First-principles data

Within r2SCAN, the (310) surface of YZr4N4 (I4/m) (ending in YZr4N4 over YZr4N4) is found to have an E_vac − EF of 2.7 eV. Within r2SCAN, the (100) surface of baddeleyite-type ScOF (terminated by F over Sc) is found to have a calculated band gap at the surface of 4.63 eV.